DFT results

compound  system  method  remark  a_iso (107Ag, atom with the most spin, q = +2) [MHz]
interstitial Ag near the interface of amorphous Al2O3 on amorphous InGa3Zn2O8  1.5 Å into the amorphous InGa3Zn2O8 from interface 2, bonded to 4 O at charge +3, bonded to 3 O + 1 Zn at charge +1  HSE06  one site in one model; the defect moves or rebonds away from this site; this method missed its lab check  126.0